Formula; System; Theory; Remark; Result
amorphous HfO2 with 6.7 F per nm²; "reaction MoO2Cl2 → MoO2Cl* + Cl* at a full inhibitor layer of (dimethylamino)trimethylsilane (bound by SiMe3(NMe2) + F* → C2H6N* + SiC3H9F; 2.5 per nm²), less one molecule per cell,, 1.19 nm² cell"; ωB97M-V//r2SCAN+rVV10; "not checked against measurements; one patch of a glass that a learned potential made; the slab has a lower form"; "energy of the transition state with respect to the separated reactants -0.62 eV; activation barrier relative to the adsorbed state 0.73 eV; change in transition-state energy due to the inhibitor (inhibited − uninhibited, most favorable site on each) 0.33 eV; ΔE_rxn (separated reactants → adsorbed products) -1.18 eV"
amorphous SiO2 with 4.1 OH per nm²; "reaction O-H* + Ta(NtBu)(NMe2)3 → O-Ta(NHtBu)(NMe2)3* (Ta(NtBu)(NMe2)3 = (tert-butylimido)tris(dimethylamido)tantalum) at a full inhibitor layer of (dimethylamino)trimethylsilane (bound by SiMe3(NMe2) + H* → SiC3H9* + C2H7N; 2.8 per nm²), 1.45 nm² cell"; r2SCAN+rVV10; "not checked against measurements; one patch of a glass that a learned potential made; the slab has a lower form"; "energy of the transition state with respect to the separated reactants 1.64 eV; activation barrier relative to the adsorbed state 2.31 eV; ΔE_rxn (separated reactants → adsorbed products) 1.03 eV"
Ru(0001) (clean surface); "reaction Ru(acac)3 → Ru(acac)2* + acac* (Ru(acac)3 = tris(acetylacetonato)ruthenium) at a full inhibitor layer of (dimethylamino)trimethylsilane (bound by SiMe3(NMe2) → SiC5H14N* + ½ H2; 1.9 per nm²), supercell area of 1.57 nm²"; r2SCAN+rVV10; "not checked against measurements; from a constrained structure, not a true saddle; the inhibitors move aside, over an unknown barrier"; "energy of the transition state with respect to the separated reactants 2.84 eV; activation barrier relative to the adsorbed state 3.75 eV; change in transition-state energy due to the inhibitor (inhibited − uninhibited, most favorable site on each) 6.84 eV"
Ir(111) (clean surface); "reaction Ru(tmm)(CO)3 → C7H5O3Ru* + H* (by C-H scission; Ru(tmm)(CO)3 = tricarbonyl(trimethylenemethane)ruthenium) at a full inhibitor layer of aniline (bound by aniline → aniline*; 1.3 per nm²), less one molecule per cell,, supercell area of 1.59 nm²"; optB88-vdW//r2SCAN+rVV10; not checked against measurements; "energy of the transition state with respect to the separated reactants -2.59 eV; activation barrier relative to the adsorbed state 0.10 eV; change in transition-state energy due to the inhibitor (inhibited − uninhibited, most favorable site on each) -0.50 eV; ΔE_rxn (separated reactants → adsorbed products) -3.09 eV"
pristine (100) surface of TiN; "reaction [C4H9S]* + RuCpEt(CO)2 → [C4H9S]Ru(C5H5)Et(CO)* + CO (RuCpEt(CO)2 = dicarbonyl(cyclopentadienyl)(ethyl)ruthenium) at a full inhibitor layer of butanethiol (bound by BuSH → C4H9S* + ½ H2; 5.6 per nm²), supercell area of 1.78 nm²"; optB88-vdW//r2SCAN+rVV10; "not checked against measurements; from a constrained structure, not a true saddle; the reference layer relaxed to a lower form"; energy of the transition state with respect to the separated reactants 4.95 eV
Mo(110) (clean surface); "reaction [C3H4F3S]* + MoO2Cl2 → Cl* + [C3H4F3S]MoO2Cl at a full inhibitor layer of CF3C2H4SH (bound by CF3C2H4SH → C3H4SF3* + ½ H2; 5.9 per nm²), supercell area of 1.54 nm²"; r2SCAN+rVV10; "not checked against measurements; the top may be a constrained point on the way into the layer"; energy of the transition state with respect to the separated reactants 2.97 eV
Ge(100) (2×1) reconstructed surface with every dimer atom capped by one H; reaction Ge-H* + Si2H6 → Ge-SiH3* + SiH4, supercell area of 1.28 nm²; ωB97M-V//r2SCAN+rVV10 with a CCSD(T) cluster correction; "r2SCAN+rVV10 missed its lab check on barriers; other bonds change too"; energy of the transition state with respect to the separated reactants 2.06 eV
bare Cu(111); "reaction [C2H5S]* + HfCl4 → Cl* + [C2H5S]HfCl3 at a full inhibitor layer of diethyl disulfide (bound by Et2S2 → 2 C2H5S*; 2.7 per nm²), 1.48 nm² cell"; optB88-vdW//r2SCAN+rVV10; "not checked against measurements; from a constrained structure, not a true saddle; the products lie above the transition state; the top may be a constrained point on the way into the layer"; energy of the transition state with respect to the separated reactants -0.59 eV
amorphous Al₂O₃ with 7.2 OH/nm²; "reaction MoCl5 → MoCl4* + Cl* at a full inhibitor layer of pinacolborane (bound by HBpin + H* → BC6H12O2* + H2; 2.7 per nm²), less one molecule per cell,, supercell area of 1.11 nm²"; rev-vdW-DF2//r2SCAN+rVV10; "not checked against measurements; from a constrained structure, not a true saddle; one patch of a glass that a learned potential made; the slab has a lower form"; "energy of the transition state with respect to the separated reactants -0.40 eV; activation barrier relative to the adsorbed state 0.67 eV; change in transition-state energy due to the inhibitor (inhibited − uninhibited, most favorable site on each) 1.01 eV"
non-crystalline Si₃N₄ with areal densities of 4.3 F and 4.3 NH per square nanometre; reaction N-H* + Ru(EtCp)2 → N-Ru(EtCp)* + EtCpH (Ru(EtCp)2 = bis(ethylcyclopentadienyl)ruthenium), supercell area of 1.16 nm²; rev-vdW-DF2//r2SCAN+rVV10; "r2SCAN+rVV10 missed its lab check on barriers; its edge-sharing tetrahedra may be unusually reactive; one patch of a glass that a learned potential made; the slab has a lower form"; energy of the transition state with respect to the separated reactants 1.70 eV
Rh(111) (clean surface); "reaction MoO2Cl2 → MoO2Cl* + Cl* at a full inhibitor layer of butanethiol (bound by BuSH → C4H9S* + ½ H2; 7.0 per nm²), supercell area of 0.99 nm²"; rev-vdW-DF2//r2SCAN+rVV10; "not checked against measurements; an inhibitor lifts off the surface, over an unknown barrier; an unconfirmed saddle; includes a rearrangement of the surface; its electronic state is in doubt; r2SCAN+rVV10's magnetism here may be an artefact; the inhibitors move aside, over an unknown barrier"; "energy of the transition state with respect to the separated reactants 1.12 eV; activation barrier relative to the adsorbed state 1.54 eV"
Pt(111) (clean surface); "reaction Ru(tmm)(CO)3 → C7H5O3Ru* + H* (by C-H scission; Ru(tmm)(CO)3 = tricarbonyl(trimethylenemethane)ruthenium) at a full inhibitor layer of pyridine (bound by pyridine → C5H4N* + ½ H2; 4.2 per nm²), less one molecule per cell,, supercell area of 1.67 nm²"; r2SCAN+rVV10; "not checked against measurements; the inhibitors move aside, over an unknown barrier; the top may be a constrained point on the way into the layer"; "energy of the transition state with respect to the separated reactants 0.06 eV; change in transition-state energy due to the inhibitor (inhibited − uninhibited, most favorable site on each) 3.09 eV"
Si₀.₅Ge₀.₅(100) surface in which each Si–Ge dimer has OH on Si and H on Ge, with the OH alternating between the two sides of the row; "reaction O-[C3H9Si]* + MoCl5 → O-MoCl4* + [C3H9Si]Cl at a full inhibitor layer of (dimethylamino)trimethylsilane (bound by SiMe3(NMe2) + H* → SiC3H9* + C2H7N; 3.3 per nm²), supercell area of 1.22 nm²"; optB88-vdW//r2SCAN+rVV10; "not checked against measurements; a higher saddle may lie on the way; an electron may have moved between the precursor and the surface; from a constrained structure, not a true saddle; one random arrangement of the alloy"; "energy of the transition state with respect to the separated reactants 2.96 eV; activation barrier relative to the adsorbed state 3.85 eV"
a-MoO₃ with 4.1 OH/nm² (Mo native oxide model); "reaction [C4H9S]* + Ru(tmm)(CO)3 → [C4H9S]Ru(tmm)(CO)2* + CO (Ru(tmm)(CO)3 = tricarbonyl(trimethylenemethane)ruthenium) at a full inhibitor layer of butanethiol (bound by BuSH + OH* → C4H9S* + H2O; 4.1 per nm²), less one molecule per cell,, supercell area of 1.46 nm²"; rev-vdW-DF2//r2SCAN+rVV10; "not checked against measurements; from a constrained structure, not a true saddle; one patch of a glass that a learned potential made"; "energy of the transition state with respect to the separated reactants 1.27 eV; activation barrier relative to the adsorbed state 1.97 eV"
bare W(110); "reaction HfCl4 → HfCl3* + Cl* at a full inhibitor layer of phenol (bound by phenol → C6H5O* + ½ H2; 2.7 per nm²), less one molecule per cell,, 1.48 nm² cell"; rev-vdW-DF2//r2SCAN+rVV10; not checked against measurements; "energy of the transition state with respect to the separated reactants -1.58 eV; activation barrier relative to the adsorbed state 0.73 eV; change in transition-state energy due to the inhibitor (inhibited − uninhibited, most favorable site on each) 1.04 eV; ΔE_rxn (separated reactants → adsorbed products) -1.83 eV"
wurtzite CoO(0001) with 5.7 bridging OH per nm² (a model of cobalt's native oxide); "reaction HfCl4 → HfCl3* + Cl* at a full inhibitor layer of 3-hexyne (bound by hexyne + H* → C6H11*; 2.8 per nm²), 1.40 nm² cell"; r2SCAN+rVV10; "not checked against measurements; the top may be a constrained point on the way into the layer; the top of the way in, as none of the reaction's own was located"; "energy of the transition state with respect to the separated reactants 0.18 eV; change in transition-state energy due to the inhibitor (inhibited − uninhibited, most favorable site on each) 2.95 eV"